First-principles data

compound & space group & case & theory & electron affinity [eV] \\
\hline
rhombohedral ordered Ga0.8Al0.2P & R3m & (11-20) slab, 7.7-Å-thick slab & AM05 & 4.19 \\